Simulation summary

Formula	Symmetry	Case	Functional	Remark	Result
diamond cubic Si	Fd-3m	As on Si's site next to Pt on Si's site, net spin 0 μB at charge +1 and 1 μB at charge 0	DD-r²SCAN	the carrier changes its orbital on the way; such barriers missed their lab check, and real ones can be far lower	Marcus barrier for electron capture in charge state +1 0.46 eV; Marcus hole-capture barrier, q = 0 0.42 eV
4H-SiC	P63mc	Al on Si's site next to Al on Si's site, on the quasi-cubic site of Si and the quasi-cubic site of Si, net spin 2 μB at charge 0 and 1 μB at charge -1, in a metastable form at charge -1	DD-r²SCAN	the spin is unsure; such barriers missed their lab check, and real ones can be far lower	Marcus hole-capture barrier, q = -1 0.02 eV
m-hafnia	-	tantalum–nitrogen defect pair (Ta_Hf–N_O), O site, CN = 4 (Hf), d_avg = 2.20 Å, M = 0 μB (q = 0), 1 μB (q = -1)	HISS	such barriers missed their lab check, and real ones can be far lower	Marcus barrier for electron capture in charge state 0 0.00 eV